Calculated properties

r²SCAN+D3(BJ) predicts that AlKTe<sub>2</sub> (I4/mcm, tetragonal) (remark: doubtful: it includes the strain energy of another functional's geometry) has an E − E(C2/c) of -32.88 meV/atom.

r²SCAN gives AlMg<sub>2</sub> (Cmcm, orthorhombic) an E − E(C2/c) of 1.56 meV/atom.

LDA predicts that alpha-AgSbS2 (C2/c) (started as C2) has an E − E(C2/c) of 0.000 meV/atom.

r²SCAN+rVV10 gives arsenic(II) sulfide (AsS) (Fm-3m, cubic) (remark: doubtful: it includes the strain energy of another functional's geometry) an E − E(C2/c) of 404.2 meV/atom.